GeBi2S2Te2, atomically thin sheet
functional: DFT (PBEsol)
lattice parameter a: 4.083 angstrom
average nearest-neighbor distance ⟨dNN⟩: 2.828 angstrom
out-of-plane distance between the outermost atoms: 10.69 angstrom
minimum first-shell coordination distance d_min of S: 2.546 angstrom
longest center-to-vertex distance in the S coordination polyhedron: 2.729 angstrom

In4Se3S in P3m1
functional: PBE+D3(BJ)
lattice parameter a: 3.999 angstrom
lattice parameter c: 16.48 angstrom
ρ_calc: 5.298 g cm⁻³
average nearest-neighbor distance ⟨dNN⟩: 2.630 angstrom
minimum first-shell coordination distance d_min of Se: 2.650 angstrom
longest center-to-vertex distance in the Se coordination polyhedron: 2.653 angstrom

SiGe2N4 in I-42d, -1.5% (001) biaxial strain
functional: DFT (PBEsol)
lattice parameter a: 6.630 angstrom
lattice parameter c: 6.725 angstrom
ρ_calc: 5.154 g cm⁻³
average nearest-neighbor distance ⟨dNN⟩: 1.768 angstrom
minimum first-shell coordination distance d_min of N: 1.740 angstrom
longest center-to-vertex distance in the N coordination polyhedron: 1.843 angstrom

CuZrSi2 in P4/nmm
functional: DFT (PBE)
lattice parameter a: 3.710 angstrom
lattice parameter c: 9.078 angstrom
ρ_calc: 5.608 g cm⁻³
average nearest-neighbor distance ⟨dNN⟩: 2.554 angstrom
minimum first-shell coordination distance d_min of Zr: 2.761 angstrom
longest center-to-vertex distance in the Zr coordination polyhedron: 3.040 angstrom

rock-salt NaBr in Fm-3m, at 2 GPa
functional: DFT (PBE)
lattice parameter a: 5.874 angstrom
ρ_calc: 3.373 g cm⁻³
average nearest-neighbor distance ⟨dNN⟩: 2.937 angstrom
minimum first-shell coordination distance d_min of Br: 2.937 angstrom
longest center-to-vertex distance in the Br coordination polyhedron: 2.937 angstrom
volume change: -8.123 %
experimental value: NaBr (rock salt, Fm-3m) at ambient pressure: density 3.205 g/cm³ (295 K, X-ray density); NaBr (rock-salt (B1), Fm-3m) at ambient pressure: a = 5.96 Å (298 K)

CuO in P6_3/mmc, P = 2 GPa
functional: PBE+D3(BJ)
lattice parameter a: 3.201 angstrom
lattice parameter c: 16.27 angstrom
ρ_calc: 5.489 g cm⁻³
average nearest-neighbor distance ⟨dNN⟩: 1.849 angstrom
minimum first-shell coordination distance d_min of O: 1.848 angstrom
longest center-to-vertex distance in the O coordination polyhedron: 1.849 angstrom
experimental value: CuO (C2/c) at ambient pressure: density 6.4 g/cm³ (293 to 298 K)

AlInScN3 in I4mm, +0.5% (001) biaxial strain
functional: DFT (PBEsol)
lattice parameter a: 3.166 angstrom
lattice parameter c: 13.08 angstrom
ρ_calc: 5.795 g cm⁻³
average nearest-neighbor distance ⟨dNN⟩: 2.071 angstrom
minimum first-shell coordination distance d_min of N: 2.024 angstrom
longest center-to-vertex distance in the N coordination polyhedron: 2.413 angstrom

ReWS4 in R3m, P = 1.5 GPa
functional: PBE+D3(BJ)
lattice parameter a: 3.137 angstrom
lattice parameter c: 35.40 angstrom
ρ_calc: 8.228 g cm⁻³
average nearest-neighbor distance ⟨dNN⟩: 2.397 angstrom
⟨d⟩ from the W site to its 6 NNs: 2.403 angstrom